{"compound": "(111) face of silicon with I at a coverage of 7.8 nm⁻² substituting for H in an original termination of one H per outermost atom", "system": "recoil ejection of SiI from the surface, 29.07 eV of recoil energy imparted along the outward normal to the entire SiI moiety, attached via 3 Si–Si bonds with its Si lying 2.45 Å beneath the topmost atom, 1.15 nm² simulation cell, 0 K, single run", "method": "r2SCAN molecular dynamics", "ΔE_pot(t = 64.35 fs) [eV]": 6.52, "ΔE_pot(t = 74.16 fs) [eV]": 7.30, "ΔE_pot(t = 121.66 fs) [eV]": 8.79, "ΔE_pot(t = 137.27 fs) [eV]": 8.82}